- CH<sub>3</sub>C(C)O adsorbed on the Pt (111) facet: rev-vdW-DF2 minimum bond length from adsorbed-species carbon to surface platinum 2.00 Å, longest C–C bond in the adsorbed species 1.51 Å, C-H bond length of the adsorbed species 1.10 Å, C-O bond length of the adsorbed species 1.22 Å